Computed values

[r²SCAN+rVV10] FeTe2 [C2/m]: crystallographic density D_x = 7.02 g/cm^3, decomposition energy (negative if stable) = 68 meV/atom, cohesive energy of the solid = 3.35 eV atom⁻¹, density of states at the Fermi energy = 0.65 per eV per atom [lab value: FeTe2 (Pnnm): cohesive energy 3.02 eV per atom (atomization enthalpy at 298 K, from formation enthalpy); FeTe2 (frohbergite, Pnnm): density 8.092 g/cm³ (298 K, X-ray cell volume)]
[r²SCAN+U] Co3Cu3O8 [No. 12]: crystallographic density D_x = 6.26 g/cm^3